DFT results

Li3Tl2NiO6 in C2/m, monoclinic was studied in r²SCAN+U, where its formation enthalpy equals -1.34 eV/atom. Ag5Au6Zn in C2/m was studied in r2SCAN, where its formation enthalpy equals -0.07 eV/atom. RaUO3 in Imma, orthorhombic was studied in r²SCAN+U, where its formation enthalpy equals -3.38 eV/atom. Ce2Zn3Ge6 in Cmcm was studied in r2SCAN, where its formation enthalpy equals -0.45 eV/atom. Within r2SCAN, TiTaRh2 in P4/mmm is found to have a formation enthalpy of -0.67 eV/atom. Within r²SCAN+rVV10, Cs8AmO6 in R-3, rhombohedral is found to have a formation enthalpy of -1.61 eV/atom. SnSb6Te10 in R-3m, rhombohedral was studied in r²SCAN+rVV10, where its formation enthalpy equals -0.15 eV/atom. Ca2Mg3Pd2 in C2/m, monoclinic was studied in r2SCAN, where its formation enthalpy equals -0.52 eV/atom.